Simulation summary

[r2SCAN meta-GGA] GaPtMo₆ (space group Pm3̄), neutral gallium-on-molybdenum antisite defect, 32 atoms per supercell: mean density of states in a window of roughly ±0.4 eV centred on E_F = 0.670 states/eV per atom
[HISS] RuMgAs (space group Pnma), neutral nitrogen interstitial, 24 atoms per supercell: mean density of states in a window of roughly ±0.4 eV centred on E_F = 0.271 states/eV per atom
[r2SCAN meta-GGA] tantalum diboride (space group P3̄m1): unit cell dimension a = 3.087 Å, unit cell dimension c = 3.313 Å
[r2SCAN meta-GGA] In₂V₄CN (space group P3̄m1), boron at the nitrogen position, 1 of 4 replaced: unit cell dimension a = 3.009 Å, unit cell dimension c = 13.47 Å, doped-site bond distance d_avg, averaged over the 6 nearest neighbours = 2.067 Å, per-atom volume change ΔV/V_0 = 0.601 %